Simulation summary

compound; functional; interfacial work of separation [J m-2]; shortest interatomic distance across the interface [Å]; dipole potential step across the interface [eV]
Fm-3m KCl(110) on F-43m ScNiBi(110), fit 2; r2SCAN+rVV10; 0.843; 2.55; -2.60
P63mc AlN (10-10)/P-3m1 SrMg2Bi2 (10-11); r2SCAN+rVV10; 1.49; 2.07; 0.538